Simulation summary

## Al (space group Fm-3m), one helium atom captured by a single vacancy, He next to 12 Al, including the vacancy's formation, He taken from He gas
r2SCAN meta-GGA results
remark: not checked against measurements
energy of solution ΔE_sol (ZPE not included): 1.92 eV
zero-point-corrected energy of solution ΔE_sol: 1.99 eV

## additional Rh atom in organosilicate glass (SiCOH) with a 25% fraction of CH2 bridging groups, charge -1, Fermi level at mid-gap, mean over cells' lowest sites
DD-PBE0 on r2SCAN geometries results
remark: not checked against measurements; the glass is a bond-switching model
solution energy relative to a free Rh atom: 0.42 eV

## a-In–Ga–Zn–O with cation ratio In:Ga:Zn = 10:1:1, O atom (bonded to 3 In; 3.86 Å from the defect) at interstitial H (charge -1; as H on metal; nearest metals In at 1.9 Å, In at 2.1 Å, Ga at 2.3 Å, Ga at 2.6 Å and In at 2.8 Å)
r2SCAN meta-GGA results
remark: not checked against measurements; a learned potential made the glass; usually not the lowest form at this charge; without the cell's charged background, about 0.2 eV higher per unit of positive charge; with the core hole its sign may differ
O 1s XPS binding energy shift (initial-state approximation) referenced to the mean of all O sites in the defect-free film: -0.35 eV
O 1s BE shift (initial state only, same atom, defective minus pristine): -0.07 eV

## HfO2 (space group Pca2_1), Hf-site Y, charge +1, spin 1, about C1 symmetry, nucleus: O with 3 Hf at 2.13 to 2.27 Å and 1 O at 2.33 Å, with the most spin
r2SCAN on HSE06 geometries results
remark: a lower, rearranged state exists; the defect's images may have set the spin's place; the electron may be partly the host's own; in a test radical the isotropic part was over 25% off the all-electron value
¹⁷O hyperfine coupling (A_xx + A_yy + A_zz)/3: -38.9 MHz
anisotropic ¹⁷O hyperfine coupling constant b (A∥ = a + 2b): -40.2 MHz

## interstitial H near the interface of pseudomorphic Al0.5Ga0.5N on GaN(0001), 2.4 Å into the Al0.5Ga0.5N from interface 1, the Ga face, (0001), of GaN against Al0.5Ga0.5N, bonded to 1 N at charge +1, bonded to 1 Al + 2 Ga at charge -1
HSE06 hybrid DFT results
remark: one site in one model; this method missed its lab check
isotropic HFCC (1H) of the atom with the largest spin population, charge state 0: 1191.2 MHz

## Si–O bond cleavage in Si(OH)3-OB(OH)2 (a borosilicate glass cluster model) by H2PO4⁻ in aqueous solution, 3 further explicit waters, etchant at 1 mol/L, associative path
PBE0-D3(BJ)/SMD//B3LYP-D4 results
remark: this method missed its lab check
largest free energy barrier at 25 °C measured from the reactants or any preceding minimum: 52.9 kJ/mol
log10 of the per-bond transition state theory rate in s⁻¹ at 25 °C in 1 M etchant: 3.5

## hexagonal La2O3 (space group P-3m1), Al on La's site next to F on O's site, charge +1, at a 6-fold site of O, Cs symmetry, local vibrational mode: the 3rd highest of 4, mostly of atoms other than the defect's Al and F
r2SCAN meta-GGA results
mode kinetic energy fraction on O at 1.81 Å from the defect's Al: 0.41
fractional contribution to the mode's kinetic energy from the largest contributor of 3 oxygen atoms 1.80 Å from the defect's aluminum: 0.18
fractional contribution to the mode's kinetic energy from the 2nd largest contributor of 3 oxygen atoms 1.80 Å from the defect's aluminum: 0.17
fraction of the mode's kinetic energy on an O atom 1.80 Å from the defect's Al (3rd largest fraction among 3 such atoms): 0.17
proportion of the vibrational mode's kinetic energy localised on the aluminum of the defect: 0.05

## bixbyite O3Sc2, complex of O-site N and O-site F, in its lowest form at each charge
HSE06 hybrid DFT results
remark: the supercell may bias an open shell's anisotropy; not checked against measurements
change in defect formation energy at -1.5% volumetric strain under hydrostatic deformation, charge state +1, Fermi level at the VBM: 63 meV
change in defect formation energy at +1.5% volumetric strain under hydrostatic deformation, charge state +1, Fermi level at the VBM: -63 meV
formation energy relative to the unstrained crystal at -2% biaxial strain in the (001) plane, most stable orientation, defect charge +1, Fermi energy at the valence band edge: 85 meV
formation energy relative to the unstrained crystal at +2% biaxial strain in the (001) plane, most stable orientation, defect charge +1, Fermi energy at the valence band edge: -51 meV
formation energy at -1% strain under [110] uniaxial stress relative to the unstrained crystal, charge state +1, energetically most favourable orientation, Fermi level at the valence band maximum: 14 meV
formation energy at +1% strain under [110] uniaxial stress relative to the unstrained crystal, charge state +1, energetically most favourable orientation, Fermi level at the valence band maximum: -20 meV

## three-step thermal ALD of CoAl on the Al/Co-terminated (110) surface of CoAl with Co(acac)3, Al(CH3)2Cl and H2 pulsed in that order, doses: 10 Pa for 2 s then 100 Pa for 10 s then 100 Pa for 10 s, with 5 s purges, acac: acetylacetonate
a mean-field microkinetic model on r2SCAN+rVV10//rev-vdW-DF2 (worse than guessing on published processes) results
remark: this model missed its lab check; the model has no sink for the precursor's carbon, so any that stays limits growth; the slab's lower magnetic state isn't used; no growth of CoAl; that may be false, as this functional puts deposition too far uphill
net per-cycle Al growth at 300 °C: 0.010 atoms/nm²
net per-cycle Co growth at 300 °C: 0.00 atoms/nm²

## initially bare bixbyite-type Y2O3(111) after O → 2 Br exchange at 0.5 O sites per nm², 1.94 nm² cell
r2SCAN+rVV10 results
average Bader charge, before surface modification, on surface Y atoms that receive 1 added Br: 2.19 e
Q_Bader (mean, after modification) of surface Y bonded to 1 added Br: 2.19 e
initial mean bond distance to back-bonded O neighbours, intact bonds, for surface Y that takes up 1 added Br: 2.277 Å
mean Y–O back-bond length after modification, intact back bonds of surface Y bonded to 1 added Br: 2.263 Å

## solution-phase equilibrium [TeO2(OH)]⁻ ⇄ [TeO3]²⁻ + H⁺ (solvent: water)
PBE0-D3(BJ)/SMD//B3LYP-D4 with no outer waters and a literature proton hydration energy results
remark: the same calculation in ωB97M-V/SMD missed its lab check; the method's mean absolute error on like measurements is 4.1 log units
pKa (25 °C): 19.5

## aqueous-phase Si–Cl bond cleavage by H2O in a Si(SiH3)3–Cl cluster representing silicon after halogen etching, no further explicit waters, etchant at 1 mol/L, direct path with no adduct
ωB97M-V/C-PCM//B3LYP-D4 results
remark: this method missed its lab check
largest free energy barrier at 25 °C measured from the reactants or any preceding minimum: 104.5 kJ/mol
log10 k (Eyring, per bond, k in s⁻¹, 25 °C, pure water): -5.5